Q: What does LDA give for Zn substituting for Ag in tetragonal AgAuF4 (I4/mcm) (on 1 of 4 sublattice sites) (remark: doubtful)?
A: The ΔE_sub is -2.01 eV.

Task: estimate the PBE result for Zn substituting for Ga in zinc-blende GaSb (F-43m) (1 in 16).
Answer: a-axis lattice constant 6.206 Å, mean dopant–neighbour distance over the 4 closest atoms 2.648 Å and atomic volume change ΔΩ/Ω0 -0.425 %

Task: estimate the PBE result for Sn substituting for P in InP (on 1 of 16 sublattice sites).
Answer: computed widest DOS gap near the Fermi level EF 0.438 eV and computed E_gap (HOMO-LUMO) 0.000 eV
When undoped InP (cubic (-43m), F-43m) is measured, the band gap is 1.35 eV.

Q: What does PET-MAD-S 1.6 (machine-learned potential) give for trigonal Pb3S2Se (11-20) (P-3m1) (film thickness 6.3 Å)?
A: The surface formation energy is 0.62 J m⁻².

Task: estimate the r2SCAN result for monoclinic Al2Ga4P2As3Sb (Cm).
Answer: avg. distance from Ga to its 4 NNs 2.456 Å and avg. distance from Al to its 4 NNs 2.471 Å

Task: estimate the r2SCAN result for ZnTe (remark: doubtful: it includes the strain energy of another functional's geometry).
Answer: formation enthalpy -0.57 eV atom⁻¹
Experiment gives it a formation enthalpy of -28.1 kcal/mol (298 K).

Q: What does PBE give for Sn substituting for Sc (site 1 of 3) in monoclinic ScInN2 (C2) (on 1 of 9 sublattice sites)?
A: The computed widest DOS gap near the Fermi level EF is 1.232 eV and the computed E_gap (HOMO-LUMO) is 0.000 eV.

Task: estimate the PET-OMat-S+D3(BJ) (machine-learned potential) result for rhombohedral BiSbTe3 (R3m).
Answer: formation enthalpy -0.17 eV atom⁻¹

Task: estimate the PBEsol result for monoclinic TaW6 (C2/m).
Answer: lowest ω_opt(Γ) (< 0 if imaginary) 121.0 cm^-1

Q: What does PBE give for hexagonal MoPb2 (0001) (P6222) (film thickness 10.1 Å)?
A: The E_vac − EF is 4.16 eV.

Q: What does PBE give for Zr substituting for Ti in TiNbSi4 (F222) (25% Zr)?
A: The a-axis lattice constant is 4.857 Å, the lattice constant b is 8.389 Å, the c-axis lattice parameter is 8.682 Å, the mean dopant–neighbour distance over the 14 closest atoms is 2.904 Å and the atomic volume change ΔΩ/Ω0 is 1.977 %.

Task: estimate the r2SCAN result for triclinic Ca3CdC4O12 (P-1).
Answer: volume 12.3 Å³/atom

Task: estimate the LDA result for the neutral N vacancy (next to 3 Ga and 1 In) in trigonal InGaAlN3 (P3m1) (24-atom cell, chemical potentials of the pure elements) (remark: doubtful: it includes the strain energy of another functional's geometry).
Answer: formation enthalpy 3.62 eV

Task: estimate the PBEsol result for trigonal HgZnS2 (P3m1).
Answer: formation enthalpy -0.49 eV atom⁻¹

Q: What does revPBE give for orthorhombic YTlGe (010) (Cmcm) (film thickness 20.7 Å)?
A: The computed band gap Eg is 0.00 eV.

Q: What does PET-MAD-S 1.6 (machine-learned potential) give for trigonal In3P2As (P3m1)?
A: The volume is 26.6 Å³/atom.

Task: estimate the PBEsol result for bronze-phase TiO2 (001) (film thickness 19.0 Å) (remark: doubtful: it includes the strain energy of another functional's geometry).
Answer: surface formation energy 0.59 J m⁻²
When TiO2 (rutile, P42/mnm) is measured, the mean surface energy is 2.2 J/m² (anhydrous surface).

Q: What does PW91 give for Mo substituting for Ta in orthorhombic Ta2O5 (Cmmm) (on 1 of 8 sublattice sites)?
A: The computed widest DOS gap near the Fermi level EF is 1.292 eV and the computed E_gap (HOMO-LUMO) is 0.469 eV.
As measured, undoped Ta2O5 (phase not stated) has a band gap of 3.9 eV.

Q: What does PET-OMAD-S (machine-learned potential) give for monoclinic Ga3AlAs3Sb (Cm)?
A: The volume is 24.2 Å³/atom.

Q: What does PBE give for Heusler FeCo2Ge (110) (Fm-3m) (film thickness 6.1 Å)?
A: The surface formation energy is 1.67 J m⁻².

Task: estimate the PBE result for the (010) surface of CaLaCu4Ge4 (C2/m) (4.2 Å film).
Answer: average distance from each atom to its closest neighbor 2.544 Å, vertical distance between the film's topmost and bottommost nuclei 2.454 Å and min. internuclear distance 2.427 Å

Q: What does r2SCAN+D3(BJ) give for neutral interstitial Ti in trigonal TiSn2S4Se2 (P3m1) (36-atom simulation cell) (remark: doubtful: the moment doesn't fit the electron count, so bands are partly filled on this k-mesh)?
A: The computed widest DOS gap near the Fermi level EF is 0.320 eV and the computed E_gap (HOMO-LUMO) is 0.000 eV.

Task: estimate the PBE result for Sn substituting for Al (next to 6 Al and 6 Ta) in hexagonal Ta2HfAlC2 (P-6m2) (on 1 of 6 sublattice sites).
Answer: a-axis lattice constant 3.199 Å, c-axis lattice parameter 19.22 Å, mean dopant–neighbour distance over the 12 closest atoms 3.066 Å and atomic volume change ΔΩ/Ω0 0.975 %

Q: What does LDA give for rhombohedral CoPd (11-20) (R-3m) (film thickness 5.4 Å)?
A: The E_vac − EF is 4.77 eV.